DFT results

formula & space group & system & functional & remark & result \\
\hline
corundum (Al$_2$O$_3$) & - & complex of a nitrogen-on-oxygen substitution and a vacancy on the oxygen sublattice, total magnetic moment 0 μB for q = +3 and 1 μB for q = +2, metastable configuration at q = +3 & DFT-HSE06 & a lower electronic state was found; such energies were too low in their lab check & E$_{em}$ for electron capture at q = +3 (vertical, if radiative) 2.81 eV; vertical valence-band-to-defect transition energy, initial charge +3 5.30 eV \\
indium gallium zinc oxide (InGaZnO$_4$) & P2/m & complex of a vacancy on the indium sublattice and the hydrogen interstitial, cation-ordered structure, In site coordinated by 6 O, average distance 2.19 Å, total magnetic moment 2 μB for q = +2 and 1 μB for q = +1 & DFT-r2SCAN & the same atoms are lower as another defect; one charge would lose its carrier to a band; such energies were too low in their lab check & E$_{em}$ for electron capture at q = +2 (vertical, if radiative) 0.37 eV; vertical valence-band-to-defect transition energy, initial charge +2 1.42 eV \\
wurtzite GaN & P63mc & Fe on Ga's site next to interstitial F, net spin 4 μB at charge 0 and 5 μB at charge -1 & DFT-HSE06 & the same atoms are lower as another defect; such energies were too low in their lab check & E$_{em}$ for electron capture at q = 0 (vertical, if radiative) 1.59 eV; optical ionization energy (vertical) for electron detrapping from charge -1 2.87 eV; vertical emission energy for radiative hole capture at charge state -1 0.35 eV; vertical valence-band-to-defect transition energy, initial charge 0 1.62 eV \\
magnesium oxide (MgO) & Fm-3m & interstitial oxygen, spin state with total moment 1 μB for defect charge +1 and 0 μB for defect charge 0 & DD-r²SCAN & such values missed their lab check & E$_{em}$ for electron capture at q = +1 (vertical, if radiative) 5.34 eV; optical ionization energy (vertical) for electron detrapping from charge 0 8.51 eV; vertical emission energy for radiative hole capture at charge state 0 0.12 eV; vertical valence-band-to-defect transition energy, initial charge +1 3.28 eV \\